Calculated properties

(0001) surface of fluorinated α-Al2O3, 10.2 F atoms/nm², ligand transfer F* + AlCl(CH3)2 → Cl* + AlF(CH3)2, which hands Cl to a top Al atom (originally bonded to 2 O and 2 F), lateral cell area of 1.37 nm²
functional: rev-vdW-DF2//r2SCAN+rVV10
remark: not checked against measurements; the starting site has a lower form
adsorption energy before reaction (negative if bound): -1.55 eV
reaction energy (from the separated reactants to the separated products): -0.04 eV
reaction energy (from the separated reactants to the adsorbed products, before desorption): -1.71 eV
desorption energy of the gaseous product: 1.68 eV

Si(111) with a monolayer of H (one on each outermost Si atom), etch step (*Si)SiHCl2 + HF(g) → *SiH + SiHCl2F(g) (HF breaking the last Si-Si back bond), periodic slab with a lateral area of 1.15 nm²
functional: HSE06-D3(BJ)//r2SCAN+rVV10 with a ωB97M-V cluster correction
remark: not checked against measurements
adsorption energy before reaction (negative if bound): -0.19 eV
reaction energy (from the separated reactants to the separated products): -1.04 eV
reaction energy (from the separated reactants to the adsorbed products, before desorption): -1.31 eV
desorption energy of the gaseous product: 0.27 eV

hydrogen-passivated Si0.5Ge0.5(100)-2×1 surface with a single H bonded to every dimer atom, etch step (*Si)2SiF2 + HF(g) → (*Si)SiF3 + *SiH (HF breaking the Si-Si back bond; once the site has reacted with 1 HF), 1.22 nm² surface cell, reaction at Si breaking its 2.35 Å bond, initial-state bond distances 1.60 Å (F), 1.61 Å (F), 2.34 Å (Si) and 2.35 Å (Si)
functional: HSE06-D3(BJ)//r2SCAN+rVV10 with a ωB97M-V cluster correction
remark: not checked against measurements; one random arrangement of the alloy
adsorption energy before reaction (negative if bound): -0.27 eV
reaction energy (from the separated reactants to the product): -1.31 eV

hydroxylated α-cristobalite SiO2(101) with 4.9 single silanols per nm², reaction O-MoCl4* + BH3 → O-MoHCl3* + BH2Cl (ligand swap with a co-reactant; following O-H* + MoCl5 → O-MoCl4* + HCl; the grafted Mo is bonded to one O of the surface), 1.63 nm² slab cell
functional: HSE06-D3(BJ)//r2SCAN+rVV10 with a ωB97M-V cluster correction
remark: not checked against measurements
adsorption energy before reaction (negative if bound): -0.90 eV
reaction energy (from the separated reactants to the separated products): -0.25 eV
reaction energy (from the separated reactants to the adsorbed products, before desorption): -0.97 eV
desorption energy of the gaseous product: 0.72 eV

bare InAs(110), reaction SiMe3(NMe2) → SiMe3* + NMe2* (dissociative adsorption), 1.57 nm² cell
functional: rev-vdW-DF2//r2SCAN+rVV10
remark: not checked against measurements
adsorption energy before reaction (negative if bound): -0.88 eV
reaction energy (from the separated reactants to the product): -0.11 eV

hydroxylated anatase TiO2(001) surface with a terminal OH density of 4.7 nm⁻², reaction O-H* + AlMe3 → O-AlMe2* + CH4 (first ligand exchange), 1.28 nm² slab cell
functional: rev-vdW-DF2//r2SCAN+rVV10
remark: not checked against measurements
adsorption energy before reaction (negative if bound): -1.18 eV
reaction energy (from the separated reactants to the separated products, at the best site found): -2.76 eV

bare Ru(0001), etch step SF6(g) → 3 F (each on 1 Ru) + SF3 (near the surface, with no covalent bond to it), where the SF3 is held as a cation (SF6 breaking its S-F bond), 1.01 nm² cell
functional: r2SCAN+rVV10
remark: not checked against measurements
adsorption energy before reaction (negative if bound): -0.31 eV
reaction energy (from the separated reactants to the product): -2.72 eV

fluorinated β-Ga2O3(010), with 11.6 F per nm², ligand transfer F* + SiBr4 → Br* + SiFBr3, which hands Br to a top Ga atom (originally bonded to 3 F and 2 O), 1.37 nm² cell
functional: r2SCAN+rVV10
remark: not checked against measurements; the surface is metastable, as it has a lower form
adsorption energy before reaction (negative if bound): -0.93 eV
reaction energy (from the separated reactants to the separated products): -0.97 eV
reaction energy (from the separated reactants to the adsorbed products, before desorption): -1.64 eV
desorption energy of the gaseous product: 0.68 eV
reaction energy (from the separated reactants to the separated products, in the surface's lowest form found): -1.14 eV

H-precovered Si(001)-(2×1), reaction site excepted, with one Sn atom as the nearest non-bonded top-layer neighbour of like type, reaction SiHCl3(g) → SiHCl2* + Cl* (dissociative adsorption) at the two atoms of one dimer (bare Si and bare Si), 2.36 nm² slab cell
functional: r2SCAN+rVV10
remark: not checked against measurements
adsorption energy before reaction (negative if bound): -0.37 eV
reaction energy (from the separated reactants to the product): -2.44 eV

clean InP(110) surface, reaction AsH2C(CH3)3(g) → AsHC(CH3)3* + H* (dissociative adsorption; AsHC(CH3)3 goes to the In atom and H to the P atom) at two bonded surface atoms (bare In and bare P), periodic cell with a 1.47 nm² cross section
functional: rev-vdW-DF2//r2SCAN+rVV10
remark: not checked against measurements
adsorption energy before reaction (negative if bound): -0.86 eV
reaction energy (from the separated reactants to the product): -1.03 eV

β-Si3N4(0001) with 6.0 NH2 and 6.0 NH per nm², etch step (*N)2(*NH)SiF + HF(g) → (*N)2SiF2···*NH2 (HF adding across the Si-N back bond (to *NH); biaxially strained by -2%), 1.44 nm² cell
functional: HSE06-D3(BJ)//r2SCAN+rVV10 with a CCSD(T) cluster correction
remark: not checked against measurements
adsorption energy before reaction (negative if bound): -0.43 eV
reaction energy (from the separated reactants to the product): 0.32 eV

Ge(111) surface covered with adsorbed chlorine, reaction SiH3(g) + Cl* → SiH3Cl(g) (abstraction by a radical) at a surface Ge atom, 1.25 nm² slab cell
functional: RPBE//r2SCAN+rVV10
remark: not checked against measurements
adsorption energy before reaction (negative if bound): 0.07 eV
reaction energy (from the separated reactants to the separated products): -1.35 eV

amorphous HfF4, ligand transfer F* + SiCl4 → Cl* + SiFCl3, which hands Cl to a top Hf atom (originally bonded to 6 F), lateral cell area of 1.39 nm²
functional: r2SCAN+rVV10
remark: not checked against measurements; one site of one small amorphous model
adsorption energy before reaction (negative if bound): -0.52 eV
reaction energy (from the separated reactants to the separated products): -0.36 eV
reaction energy (from the separated reactants to the adsorbed products, before desorption): -0.83 eV
desorption energy of the gaseous product: 0.47 eV

bare wurtzite ZnO(10-10), reaction MoO2Cl2 → MoO2Cl* + Cl* (dissociative adsorption), 1.34 nm² cell
functional: r2SCAN+rVV10
remark: not checked against measurements
adsorption energy before reaction (negative if bound): -2.40 eV
reaction energy (from the separated reactants to the product): -3.12 eV

AlN(10-10), with one NH2 on each top Al and one H on each top N, reaction N-AlMe2* + N → N-AlMe(CH2)* + NH (hydrogen abstraction by a radical; following N-H* + AlMe3 → N-AlMe2* + CH4; the grafted Al is bonded to one N and one NH2 of the surface), 0.93 nm² cell
functional: RPBE//r2SCAN+rVV10
remark: not checked against measurements; no other adsorption site was searched
adsorption energy before reaction (negative if bound): 0.02 eV

otherwise H-passivated 4H-SiC(000-1) surface with bilayer-high steps, reaction SiCl2(g) → SiCl2* (addition to dangling bonds; the Si atom bridges the two sites) at an atom of a step's edge and the lower terrace's nearest (bare Si and bare C), 2.62 nm² slab cell
functional: HSE06-D3(BJ)//r2SCAN+rVV10
remark: not checked against measurements; one of the step's bonds has already formed
adsorption energy before reaction (negative if bound): -2.08 eV